Computed values

Ni3Zn in Pmmn / DFT-r2SCAN / plasma frequency: 5.11 eV / rms Fermi velocity: 3.41 ×10⁵ m/s / resistivity times mean free path: 9.05 ×10⁻¹⁶ Ω m² / lowest plasma frequency: 4.66 eV / highest plasma frequency: 5.51 eV / resistivity times mean free path along best axis: 7.74 ×10⁻¹⁶ Ω m²
BiSn3Se6 in P2_1/m / r2SCAN+rVV10 / plasma frequency: 1.81 eV / rms Fermi velocity: 4.49 ×10⁵ m/s / resistivity times mean free path: 72.2 ×10⁻¹⁶ Ω m² / lowest plasma frequency: 0.52 eV / highest plasma frequency: 2.86 eV / resistivity times mean free path along best axis: 30.6 ×10⁻¹⁶ Ω m²
ReRh2Pt2 in I4/mmm / DFT-r2SCAN / plasma frequency: 7.18 eV / rms Fermi velocity: 5.51 ×10⁵ m/s / resistivity times mean free path: 5.79 ×10⁻¹⁶ Ω m² / lowest plasma frequency: 4.30 eV / highest plasma frequency: 8.26 eV / resistivity times mean free path along best axis: 4.40 ×10⁻¹⁶ Ω m²
CrFe2Pt in P4/mmm / DFT-r2SCAN / plasma frequency: 4.32 eV / rms Fermi velocity: 5.20 ×10⁵ m/s / resistivity times mean free path: 14.6 ×10⁻¹⁶ Ω m² / lowest plasma frequency: 4.17 eV / highest plasma frequency: 4.40 eV / resistivity times mean free path along best axis: 13.4 ×10⁻¹⁶ Ω m²
LaNiGa2 in R-3m / DFT-r2SCAN / plasma frequency: 4.06 eV / rms Fermi velocity: 4.65 ×10⁵ m/s / resistivity times mean free path: 15.0 ×10⁻¹⁶ Ω m² / lowest plasma frequency: 2.59 eV / highest plasma frequency: 4.62 eV / resistivity times mean free path along best axis: 12.2 ×10⁻¹⁶ Ω m²
Mn3FeRh4 in Pmmm / DFT-r2SCAN / plasma frequency: 3.66 eV / rms Fermi velocity: 4.31 ×10⁵ m/s / resistivity times mean free path: 17.3 ×10⁻¹⁶ Ω m² / lowest plasma frequency: 1.66 eV / highest plasma frequency: 4.73 eV / resistivity times mean free path along best axis: 9.61 ×10⁻¹⁶ Ω m²
YAu3 in Pm-3n / DFT-r2SCAN / plasma frequency: 2.64 eV / rms Fermi velocity: 6.84 ×10⁵ m/s / resistivity times mean free path: 54.7 ×10⁻¹⁶ Ω m²
MgHf2Zr3N6 in C2/m / DFT-r2SCAN / plasma frequency: 5.54 eV / rms Fermi velocity: 7.44 ×10⁵ m/s / resistivity times mean free path: 12.6 ×10⁻¹⁶ Ω m² / lowest plasma frequency: 4.68 eV / highest plasma frequency: 6.02 eV / resistivity times mean free path along best axis: 11.0 ×10⁻¹⁶ Ω m²